Formula; Space group; System; Functional; Remark; Result
bixbyite In2O3; Ia-3, no. 206; F–H defect pair (F_i–H_i), charge 0, C1 symmetry, local vibrational mode: the 3rd highest of 6, a bend or wag of H across its bond to O; HSE06 at r²SCAN's lattice; -; harm. freq. 932 cm^-1
alpha-quartz SiO2; -; C–Ge defect pair (C_O–Ge_Si), charge -1, C1 symmetry, local vibrational mode: the only one, an asymmetric Si-C-Ge stretch, in a phonon gap; HSE06 at r²SCAN's lattice; its lab check passed, but had no case like this; harm. freq. 1043 cm^-1
hydroxylated m-HfO2(-111) (2.3 terminal OH and 2.3 μ-OH per nm²); -; "band of the bend of OH bonded to two Hf (mixed with the skeletal bend at OH bonded to two Hf; symmetric Hf-O stretch of OH bonded to two Hf; the 5th highest in wavenumber of 5 such; 2 modes per cell) at the reacting site after the step O-H* + HfCl4 → O-HfCl3* + HCl, 1.3 nm² surface cell"; r²SCAN+rVV10; "such values missed their lab check in r2SCAN+rVV10; the product may have lower forms; less sure, as it couples to atoms that were held"; "intensity-weighted mean harmonic frequency 489 cm^-1; ω_harm (D in place of H) 445 cm^-1"
otherwise hydrogen-covered silicon (110) face; -; "band of the rock of CH3 bonded to Si (mixed with the wag of SiH2 bonded to C and Si; the higher in wavenumber of 2 such; 2 modes per cell) at the reacting site after the step SiH3CH3(g) → SiH2CH3* + H* (at two bonded surface atoms (bare Si and bare Si)), 1.3 nm² surface cell"; rev-vdW-DF2; the product may have lower forms; intensity-weighted mean harmonic frequency 847 cm^-1